FrIrO3 [P63/mmc] was studied in r2SCAN, where its resistivity times mean free path along worst axis equals 839 ×10⁻¹⁶ Ω m².